Calculated properties

Q: What does MACE-MPA-0 (machine-learned potential) give for tetragonal Ge2TeS [P4/mmm] (remark: doubtful: the cell and its end members may not have kept one structure)?
A: The mixing enthalpy with respect to Fm-3m GeS and Fm-3m GeTe is 66.85 meV atom⁻¹.

Task: estimate the MACE-MPA-0 (machine-learned potential) result for cubic Ge4Te3S [Pm-3m] (remark: doubtful: the cell and its end members may not have kept one structure).
Answer: mixing enthalpy with respect to Fm-3m GeS and Fm-3m GeTe 41.67 meV atom⁻¹